At the transition-state theory on rev-vdW-DF2//r²SCAN+rVV10 level, the etch step (*Si)2(*SiH)Si(OH) + HF(g) → (*Si)(*SiH)SiF(OH) + *SiH (HF breaking the Si-Si back bond) on Si(100)-(2×1) with mixed OH/H termination, one OH and one H on every dimer, all OH on a common side of the row (1.18 nm² cell) (remark: r2SCAN+rVV10 missed its lab check on barriers) shows a log10 r (r in s⁻¹ per free site) from the gas phase at 1 Torr, 250 °C of -6.1, a log10 r (r in s⁻¹ per free site) from the gas phase at 1 Torr, 600 °C of -2.3, a log10(k/s⁻¹) from the adsorbed state at 25 °C of -13.7, a log10(k/s⁻¹) from the adsorbed state at 250 °C of -2.1 and a log10(k/s⁻¹) from the adsorbed state at 600 °C of 4.0.
According to transition-state theory on r²SCAN+rVV10, the reaction O-Hf(C5H5)(NMe2)2* + H2O → O-Hf(NMe2)2(OH)* + CpH (co-reactant's ligand exchange; following O-H* + HfCp(NMe2)3 → O-Hf(C5H5)(NMe2)2* + HNMe2; the grafted Hf is bonded to one O of the surface) on hydroxylated α-cristobalite SiO2(101) with 4.9 single silanols per nm² (1.63 nm² cell) (remark: this method missed its lab check on barriers; a higher saddle may lie on the way) has a log10 r (r in s⁻¹ per free site), from the gas phase at 1 Torr and 100 °C of -0.2, a log10 r (r in s⁻¹ per free site), from the gas phase at 1 Torr and 200 °C of 0.4, a log10 r (r in s⁻¹ per free site), from the gas phase at 1 Torr and 300 °C of 0.8, a log10 r (r in s⁻¹ per free site), from the gas phase at 1 Torr and 400 °C of 1.1, a log10(k/s⁻¹) from the adsorbed state at 100 °C of 1.1 and a log10(k/s⁻¹) from the adsorbed state at 200 °C of 3.6.